Computed values

## RbMo3O6 in P21/m
DFT (r2SCAN) results
G: 41 GPa
Young's modulus (Y): 104 GPa